Calculated properties

LDA on r²SCAN+rVV10 geometries predicts that a Pca2_1 ZrO2 (001) slab in vacuum (6 cation layers) (polar axis along c, 1×2 supercell (53 Å²) with 2 OH⁻ adsorbed on the positive surface and 2 H⁺ on the negative, 1 Sn substituting for Zr in the positive surface's outermost cation layer) (remark: not checked against measurements; sensitive to the arrangement of H) has a change on doping in the vacuum-level step (polarization's positive face minus polarization's negative face) of 0.01 eV.
r²SCAN on r²SCAN+rVV10 geometries predicts that a free-standing wurtzite (P6_3mc) GaN(0001) slab with 7 cation layers (2×2 cell of 35 Å², terminated by 3 OH⁻ (positive face) and 3 H⁺ (negative face), with 1 Ga replaced by Al in the surface cation layer at the positive face) (remark: not checked against measurements; sensitive to the arrangement of H) has a change on doping in the vacuum-level step (polarization's positive face minus polarization's negative face) of -0.06 eV.